First-principles data

PBEsol gives tetragonal RuRhAl2 (110) [P4/mmm] (8.4 Å slab) an average nearest-neighbor distance of 2.545 Å, a geometric slab thickness excluding atomic radii of 6.289 Å and a closest atom–atom distance of 2.518 Å.
PBEsol gives a (010) slab of scotlandite (PbSO3) (10.6 Å slab) an average nearest-neighbor distance of 1.726 Å, a geometric slab thickness excluding atomic radii of 10.30 Å and a closest atom–atom distance of 1.501 Å.
r²SCAN gives orthorhombic Ag2PdO2 (010) [Immm] (6.8 Å slab) an average nearest-neighbor distance of 2.137 Å, a geometric slab thickness excluding atomic radii of 4.672 Å and a closest atom–atom distance of 2.037 Å.
PBEsol gives trigonal ZrSiC2 (11-20) [P3m1] (8.3 Å slab) an average nearest-neighbor distance of 1.965 Å, a geometric slab thickness excluding atomic radii of 6.634 Å and a closest atom–atom distance of 1.772 Å.